Simulation summary

compound; space group; method; remark; bulk/shear modulus ratio; longitudinal wave velocity [km/s]; transverse elastic wave velocity vt [km/s]; average sound velocity [km/s]; Debye temperature θD [K]; κ_min [W m⁻¹ K⁻¹]
ZnCo2Zr2; Immm; r2SCAN; metallic, and in good metals electrons carry most of the heat; 2.91; 5.18; 2.51; 2.82; 335; 0.90
MgGaSn; I4mm; r2SCAN; metallic, and in good metals electrons carry most of the heat; 6.63; 3.37; 1.20; 1.36; 145; 0.41
SnTiS3; P21/m; r2SCAN+rVV10; metallic, and in good metals electrons carry most of the heat; 1.86; 3.94; 2.21; 2.46; 263; 0.60
AlGa2Mg6; C2/m; r2SCAN; metallic, and in good metals electrons carry most of the heat; 2.05; 5.28; 2.87; 3.20; 352; 0.84
MnTi2S6; P-3m1; r2SCAN+rVV10; -; 1.39; 4.90; 2.97; 3.28; 367; 0.85
Cu2PdCa2; Immm; r2SCAN; metallic, and in good metals electrons carry most of the heat; 2.65; 4.31; 2.16; 2.42; 265; 0.65
RuMnNb6; I4/mmm; r2SCAN; metallic, and in good metals electrons carry most of the heat; 3.31; 5.28; 2.45; 2.76; 321; 0.86
MgPd5; Cmmm; r2SCAN; metallic, and in good metals electrons carry most of the heat; 3.06; 4.69; 2.24; 2.52; 304; 0.84